Simulation summary

r²SCAN run on scheelite SrWO4 (I41/a), (101) surface, 4.9 Å film finished: surface energy per unit area = 0.56 J/m²
HSE run on WPd3Cu2 intermetallic (P4/mmm, #123), (110) surface plane, 3.9 Å slab finished: density of electronic states g(E) within roughly 0.2 eV on either side of the Fermi level = 0.467 states/eV per atom